In-Ga-Zn oxide (amorphous, 2:2:1 metal atomic ratio), O atom (neighbours Ga at 1.95 Å (which has 6 O), In at 2.12 Å (5 O), Zn at 2.18 Å (5 O), In at 2.27 Å (5 O); 2.4 Å from the defect) at interstitial H (charge -1; as H on metal; nearest metals Zn at 1.8 Å, In at 1.8 Å, Ga at 2.5 Å, Ga at 3.1 Å and In at 3.2 Å) by HSE06 on r²SCAN geometries (remark: such values missed their lab check; a learned potential made the glass; usually not the lowest form at this charge) => nuclear quadrupole coupling constant C_Q of ¹⁷O -3.02 MHz, EFG asymmetry parameter η 0.58
pristine copper (111) substrate, F atom (bonded to Hf; one of 2 alike) of intact adsorbed HfF4, coverage 1.14 per nm² by r²SCAN+rVV10 => bond distance R(F–Hf) 1.88 Å, vertical distance above the highest heavy atom of the adsorbate-free surface 3.7 Å
the gas-phase dissociation MoCpF⁺ → MoCp⁺ + F by ωB97M-V//ωB97X-D3(BJ) (remark: not checked against measurements) => dissociation energy D_0 5.56 eV
Ti at the Σ13 (431)[-111] symmetric tilt grain boundary in bcc Mo, one solute atom per 1.01 nm² by r2SCAN (remark: not checked against measurements) => ΔE_seg,FS from substitutional bulk Mo, minimum-energy site on either fracture surface, negative if bound -0.12 eV